Calculated properties

* tetragonal Na2ZnSnS4 [#121]: MACE-MPA-0+D3(BJ) (machine-learned potential) C44 1.49 GPa, ω_max(Γ) of the simulation cell 324.3 cm^-1, νH 0.429
* tetragonal ordered In0.2Ga0.4Al0.4P [#119]: MACE-MPA-0 (machine-learned potential) C44 52.32 GPa, νH 0.293, HV (empirical estimate) 6.110 GPa
* tetragonal Rb2PdH4 [#136]: r²SCAN C44 5.76 GPa, νH 0.303, speed of sound (longitudinal, polycrystalline) 2.718 km s⁻¹, transverse acoustic velocity vT in polycrystalline form 1.444 km s⁻¹, Debye temperature derived from elastic moduli 174.1 K
* rhombohedral IrPd2AgO6 [#146]: SevenNet-0 (machine-learned potential) C44 18.75 GPa, νH 0.415, speed of sound (longitudinal, polycrystalline) 4.357 km s⁻¹, transverse acoustic velocity vT in polycrystalline form 1.657 km s⁻¹, Debye temperature derived from elastic moduli 243.9 K
* cubic Gd4RhIn [#216]: PBEsol C44 26.40 GPa, maximum local spin moment 7.159 Bohr magnetons, νH 0.307
* rhombohedral K3YCl6 [#148]: PET-MAD-S 1.6+D3(BJ) (machine-learned potential) C44 5.18 GPa, νH 0.355, speed of sound (longitudinal, polycrystalline) 3.352 km s⁻¹, transverse acoustic velocity vT in polycrystalline form 1.587 km s⁻¹, Debye temperature derived from elastic moduli 167.6 K
* trigonal ordered Zr0.5Ti0.5NbN2 [#156]: PET-OMat-S (machine-learned potential) C44 101.6 GPa, νH 0.289, speed of sound (longitudinal, polycrystalline) 7.941 km s⁻¹, transverse acoustic velocity vT in polycrystalline form 4.324 km s⁻¹, Debye temperature derived from elastic moduli 648.0 K
* hexagonal CaPt3Al2 [#191]: vdW-DF2 C44 48.05 GPa, νH 0.296, speed of sound (longitudinal, polycrystalline) 4.283 km s⁻¹, transverse acoustic velocity vT in polycrystalline form 2.306 km s⁻¹, Debye temperature derived from elastic moduli 285.7 K
* trigonal MgLaIr2Ge2 [#164]: PET-MAD-S 1.6 (machine-learned potential) C44 53.03 GPa, νH 0.273, speed of sound (longitudinal, polycrystalline) 4.263 km s⁻¹, transverse acoustic velocity vT in polycrystalline form 2.382 km s⁻¹, Debye temperature derived from elastic moduli 297.1 K
* rhombohedral Pb4SnS2Se3 [#166]: PBEsol C44 49.80 GPa, νH 0.263, speed of sound (longitudinal, polycrystalline) 3.573 km s⁻¹, transverse acoustic velocity vT in polycrystalline form 2.026 km s⁻¹, Debye temperature derived from elastic moduli 223.8 K
* Ta2Pt [I4/mcm]: PET-MAD-S 1.6 (machine-learned potential) C44 82.07 GPa, νH 0.355, speed of sound (longitudinal, polycrystalline) 4.195 km s⁻¹, transverse acoustic velocity vT in polycrystalline form 1.986 km s⁻¹, Debye temperature derived from elastic moduli 255.5 K
* Ti4Mo3 [R-3m]: SevenNet-l3i5 (machine-learned potential) C44 24.33 GPa, νH 0.443, speed of sound (longitudinal, polycrystalline) 5.407 km s⁻¹, transverse acoustic velocity vT in polycrystalline form 1.729 km s⁻¹, Debye temperature derived from elastic moduli 232.2 K